Calculated properties

formula, system, method, isotropic HFCC for ¹³C [MHz], "dipolar part of the ¹³C hyperfine interaction, (A∥ − A_iso)/2 [MHz]", atomic spin population (Voronoi partitioning) [electrons]
4H-carborundum, "P–C defect pair (P_Si–C_i), 4H polytype, charge 0, spin 1/2, on the hexagonal site of Si, about Cs symmetry, nucleus: C with 4 Si at 1.85 to 1.91 Å, 2.67 Å from the atom with the most spin, mean of 2 alike", DD-PBE0 on HSE06 geometries, 20.4, 2.38, 0.022